DFT results

FeNi3B2 [Fmm2] (+3% uniaxial strain along [010], other dimensions held) was studied in DFT (PBEsol) (remark: not the ground state), where its electronic density of states near the Fermi level (within about 0.2 eV) equals 0.813 states/eV per atom, its spin polarisation near the Fermi level equals -30.35 %, its highest spin magnetic moment among all atomic sites equals 1.902 Bohr magnetons, its elastic strain energy equals 9.435 meV/atom and its tension-positive uniaxial stress equals 11.34 GPa.
tricalcium diphosphide [P-3m1] (+2% uniaxial strain along [11-20]) was studied in AM05, where its orientationally averaged effective hole mass (harmonic average) equals 0.372 m0.
Within MACE-MPA-0 (machine-learned potential), TiPtSe4 [P2/m] (remark: doubtful: it includes the strain energy of another functional's geometry) is found to have a formation energy of -0.63 eV/atom.
CsAgF3 [I4/mcm] (-3.6% biaxial strain in the (100) plane, other dimensions held) was studied in r2SCAN meta-GGA, where its average nearest-neighbor distance equals 2.295 angstrom, its minimum first-shell distance around Ag equals 2.104 angstrom and its maximum first-shell bond length around silver equals 2.113 angstrom.
Within PBE+D3(BJ), 2H-SiC [P63mc] (started as wurtzite) is found to have a computed min. direct gap of 3.952 eV. Experiment gives SiC (cubic, F-43m) a smallest direct gap of 6.0 eV (300 K).
Within DFT (PBE), Rb2VPAs [Immm] (at 1.5 GPa) is found to have a computed bandgap of 0.00 eV.
Hf3ZrO8 [I-42m] (+2% uniaxial strain along [001]) was studied in SCAN, where its computed bandgap equals 5.02 eV.
Within DFT (PBE), Ge3Si2 [R3m] (-2.4% biaxial strain in the (0001) plane) (remark: doubtful: the gap is so narrow that the bands may be inverted) is found to have a CBM effective mass of 0.28 m0.